r²SCAN with half a core hole run on reduced-density amorphous InGaZnO4 (ρ = 4.75 g cm⁻³), O atom (of a hydroxyl; neighbours In at 2.18 Å (which has 5 O), In at 2.20 Å (6 O); H at 0.970 Å; 0.97 Å from the defect) at interstitial H (charge +1; as a hydroxyl; nearest metals In at 2.6 Å, In at 2.6 Å, Ga at 2.8 Å, Zn at 3.4 Å and In at 3.5 Å), 1 eV broadening, energy scale calibrated to ZnO's measured peak (remark: such values missed their lab check; a learned potential made the glass) finished: onset of the O K-edge absorption (where the cross-section reaches 0.25 Mb) = 533.37 eV, centroid of the O K-edge absorption (over 528 to 548 eV) = 539.67 eV, peak energy of the O K-edge absorption (1st of 3 peaks) = 536.2 eV, peak energy of the O K-edge absorption (2nd of 3 peaks) = 539.9 eV, peak energy of the O K-edge absorption (3rd of 3 peaks) = 545.2 eV